Computed values

At the HSE06 level, the (0001) surface of Pt3AuSb8 (R-3) (7.5 Å film) shows a work function φ of 4.74 eV.
According to HSE06, a substitutional Hg impurity at the Na site (Hg_Na) in NaAg₃HfS₄ (No. 215) (site fraction 1/4) has a calculated maximum gap around the Fermi energy of 1.279 eV, a calculated ε(lowest unoccupied) − ε(highest occupied) of 0.882 eV, a total spin magnetic moment of the cell of 1 μ_B and a largest atomic spin magnetic moment of 0.393 μ_B.